Formula & Case & Theory & Remark & Result \\
\hline
bare copper(111) & reaction [C6H5S]* + HfCl4 → Cl* + [C6H5S]HfCl3 at a full inhibitor layer of benzenethiol (bound by PhSH → C6H5S* + ½ H2; 5.4 per nm²), 1.48 nm² supercell, gas pressure 10 Pa & transition-state theory on r2SCAN+rVV10 & not checked against measurements; a higher saddle may lie on the way; an inhibitor lifts off the surface, over an unknown barrier; from a constrained structure, not a true saddle; with estimated vibrations & Arrhenius parameter E$_a$ for the rate constant from the adsorbed state at 250 °C 1.26 eV; log10 of the prefactor of the reaction from the adsorbed state in s⁻¹ at 250 °C 12.7; log10 of the rate constant from the adsorbed state in s⁻¹ at 250 °C 0.6; log10 of the backward rate constant (s⁻¹) at 250 °C 7.6; base-10 logarithm of the reactive sticking coefficient, 250 °C -13.7 \\
wurtzite CoO(0001) with 5.7 bridging OH per nm² (a model of cobalt's native oxide) & reaction O-H* + Ru(tmm)(CO)3 → O-Ru(CO)3(tmm·H)* (Ru(tmm)(CO)3 = tricarbonyl(trimethylenemethane)ruthenium) at a full inhibitor layer of acetic acid (bound by AcOH + OH* → C2H3O2* + H2O; 5.7 per nm²), less one molecule per cell,, 1.40 nm² cell & optB88-vdW//r2SCAN+rVV10 & not checked against measurements; a higher saddle may lie on the way; an unconfirmed saddle; this method nearly closes the oxide's gap & ΔE$_{TS}$ (vs. separated reactants) 0.59 eV; activation barrier relative to the adsorbed state 1.46 eV; change in transition-state energy on inhibition, inhibited minus uninhibited, most favourable site on each surface 0.43 eV \\
reaction Co(tmeda)* → Co(CH3N(CH2)CH2CH2N(CH3)CH3)* + H* on Co/Si-terminated CoSi(100) & tmeda: tetramethylethylenediamine & optB88-vdW//rev-vdW-DF2 & the same calculation in rev-vdW-DF2 missed its lab check & activation energy from the adsorbed reactant 0.61 eV \\
second TS in the aqueous Ga-N bond-breaking reaction between NH$_3$ and the Ga(OH)$_2$(H$_2$O)-NHGa(OH)$_2$(H$_2$O) cluster model of GaN & 3 further explicit waters, etchant at 1 mol/L, a path on which the metal first binds the new group; at this point: Ga-N breaks & ωB97M-V/SMD//B3LYP-D4 & - & bond order (Wiberg) of the Ga–N linkage to the departing fragment 0.10; IAO atomic charge at the Ga centre 1.31 e; IAO charge q(N) of the leaving atom -0.99 e \\